Simulation summary

rhombohedral lanthanum aluminum oxide (No. 167), Hf_{Al}-Vac_{O} associate, most favourable atomic arrangement for each defect charge by r2SCAN (remark: rough, as the host's stress is far from linear; not checked against measurements) → relaxation volume (charge 0) 12.3 Å³
cubic tantalum metal (Ta) (No. 229), Sn_{Ta} center by r2SCAN (remark: the same calculation in PBEsol missed its lab check) → relaxation volume 3.0 Å³, slope of the formation energy with tensile biaxial strain in the (110) plane -36 meV/%, slope of the formation energy with tensile strain under uniaxial stress along [100] -9 meV/%
α-quartz silicon dioxide, Ga_{Si}-N_{O} associate, most favourable atomic arrangement for each defect charge by HSE06 (remark: depends on the cell's size; not checked against measurements) → relaxation volume (charge +1, Fermi level at the valence band top) -5.6 Å³, relaxation volume (charge +1, Fermi level at the conduction band bottom) 11.2 Å³
diamond-cubic germanium (No. 227), Al_{Ge}-H_{i} associate, most favourable atomic arrangement for each defect charge by DD-r²SCAN → relaxation volume (charge 0) 12.2 Å³, slope of the formation energy with tensile biaxial strain in the (001) plane (charge 0, minimum over orientations) -75 meV/%, slope of the formation energy with tensile biaxial strain in the (001) plane (charge 0, maximum over orientations) -71 meV/%, slope of the formation energy with tensile strain under uniaxial stress along [110] (charge 0, minimum over orientations) -44 meV/%, slope of the formation energy with tensile strain under uniaxial stress along [110] (charge 0, maximum over orientations) -29 meV/%
BN (F-43m), Si on B's site next to Si on B's site, in its lowest form at each charge by r2SCAN (remark: the pair may not be bound; not checked against measurements) → relaxation volume (charge +2, Fermi level at the valence band top) 14.2 Å³, relaxation volume (charge +2, Fermi level at the conduction band bottom) 15.3 Å³, slope of the formation energy with tensile biaxial strain in the (001) plane (charge +2, Fermi level at the valence band top, minimum over orientations) -547 meV/%, slope of the formation energy with tensile biaxial strain in the (001) plane (charge +2, Fermi level at the valence band top, maximum over orientations) -543 meV/%, slope of the formation energy with tensile strain under uniaxial stress along [110] (charge +2, Fermi level at the valence band top, minimum over orientations) -275 meV/%, slope of the formation energy with tensile strain under uniaxial stress along [110] (charge +2, Fermi level at the valence band top, maximum over orientations) -271 meV/%
rutile GeO2 (P42/mnm), Rh on Ge's site, in its lowest form at each charge by HSE06 (remark: not checked against measurements) → relaxation volume (charge 0) 3.1 Å³
alpha-beryllia, F_{O}-Vac_{O} associate, most favourable atomic arrangement for each defect charge by DD-r²SCAN (remark: not checked against measurements) → relaxation volume (charge 0) 1.7 Å³, slope of the formation energy with tensile biaxial strain in the (001) plane (charge 0) -71 meV/%, slope of the formation energy with tensile strain under uniaxial stress along [100] (charge 0, minimum over orientations) -74 meV/%, slope of the formation energy with tensile strain under uniaxial stress along [100] (charge 0, maximum over orientations) 40 meV/%
zinc-blende ZnSe, Li_{Zn} center, most favourable atomic arrangement for each defect charge by DD-r²SCAN (remark: not checked against measurements) → relaxation volume (charge -1, Fermi level at the valence band top) -0.9 Å³, relaxation volume (charge -1, Fermi level at the conduction band bottom) -12.1 Å³, slope of the formation energy with tensile biaxial strain in the (001) plane (charge -1, Fermi level at the valence band top) 3 meV/%, slope of the formation energy with tensile strain under uniaxial stress along [110] (charge -1, Fermi level at the valence band top) 2 meV/%
body-centered cubic niobium metal, Cr_{Nb}-Vac_{Nb} associate, in the lowest-energy configuration along its migration path by PBEsol (remark: this method missed its lab check) → relaxation volume -14.3 Å³
monoclinic zirconium oxide (No. 14), Y_{Zr}-H_{i} associate, most favourable atomic arrangement for each defect charge by r2SCAN (remark: not checked against measurements) → relaxation volume (charge 0) 6.2 Å³, slope of the formation energy with tensile biaxial strain in the (001) plane (charge 0) -147 meV/%, slope of the formation energy with tensile strain under uniaxial stress along [100] (charge 0) -38 meV/%
B3 aluminum arsenide, O_{As}-Si_{Al} associate, most favourable atomic arrangement for each defect charge by DD-r²SCAN (remark: not checked against measurements) → relaxation volume (charge +1, Fermi level at the valence band top) -23.7 Å³, relaxation volume (charge +1, Fermi level at the conduction band bottom) -26.6 Å³, slope of the formation energy with tensile biaxial strain in the (001) plane (charge +1, Fermi level at the valence band top) 121 meV/%, slope of the formation energy with tensile strain under uniaxial stress along [110] (charge +1, Fermi level at the valence band top, minimum over orientations) -2 meV/%, slope of the formation energy with tensile strain under uniaxial stress along [110] (charge +1, Fermi level at the valence band top, maximum over orientations) 121 meV/%
wurtzite gallium(III) nitride, S_{N}-H_{i} associate, most favourable atomic arrangement for each defect charge by HSE06 (remark: the pair may not be bound; not checked against measurements) → relaxation volume (charge +2, Fermi level at the valence band top) 17.4 Å³, relaxation volume (charge +2, Fermi level at the conduction band bottom) 29.6 Å³, slope of the formation energy with tensile biaxial strain in the (001) plane (charge +2, Fermi level at the valence band top) -351 meV/%, slope of the formation energy with tensile strain under uniaxial stress along [100] (charge +2, Fermi level at the valence band top, minimum over orientations) -151 meV/%, slope of the formation energy with tensile strain under uniaxial stress along [100] (charge +2, Fermi level at the valence band top, maximum over orientations) -101 meV/%
o-hafnium dioxide (No. 29), Mg_{Hf}-Ta_{Hf} associate, most favourable atomic arrangement for each defect charge by DD-r²SCAN (remark: not checked against measurements) → relaxation volume (charge -2, Fermi level at the valence band top) 1.5 Å³, relaxation volume (charge -2, Fermi level at the conduction band bottom) -2.1 Å³
c-boron arsenide, As_{B}-Si_{B} associate, most favourable atomic arrangement for each defect charge by r2SCAN (remark: not checked against measurements) → relaxation volume (charge -1, Fermi level at the valence band top) 30.6 Å³, relaxation volume (charge -1, Fermi level at the conduction band bottom) 31.8 Å³, slope of the formation energy with tensile biaxial strain in the (001) plane (charge -1, Fermi level at the valence band top, minimum over orientations) -452 meV/%, slope of the formation energy with tensile biaxial strain in the (001) plane (charge -1, Fermi level at the valence band top, maximum over orientations) -337 meV/%, slope of the formation energy with tensile strain under uniaxial stress along [110] (charge -1, Fermi level at the valence band top, minimum over orientations) -226 meV/%, slope of the formation energy with tensile strain under uniaxial stress along [110] (charge -1, Fermi level at the valence band top, maximum over orientations) -148 meV/%
monoclinic gallia, C_{O}-S_{O} associate, most favourable atomic arrangement for each defect charge by r2SCAN (remark: not checked against measurements) → relaxation volume (charge 0) 15.7 Å³, slope of the formation energy with tensile biaxial strain in the (001) plane (charge 0) -382 meV/%, slope of the formation energy with tensile strain under uniaxial stress along [100] (charge 0) -104 meV/%
cubic yttrium(III) oxide, Si_{Y}-Vac_{Y} associate, most favourable atomic arrangement for each defect charge by r2SCAN (remark: not checked against measurements) → relaxation volume (charge -2, Fermi level at the valence band top) -3.6 Å³, relaxation volume (charge -2, Fermi level at the conduction band bottom) -12.3 Å³, slope of the formation energy with tensile biaxial strain in the (001) plane (charge -2, Fermi level at the valence band top, minimum over orientations) -74 meV/%, slope of the formation energy with tensile biaxial strain in the (001) plane (charge -2, Fermi level at the valence band top, maximum over orientations) 101 meV/%, slope of the formation energy with tensile strain under uniaxial stress along [110] (charge -2, Fermi level at the valence band top, minimum over orientations) -36 meV/%, slope of the formation energy with tensile strain under uniaxial stress along [110] (charge -2, Fermi level at the valence band top, maximum over orientations) 55 meV/%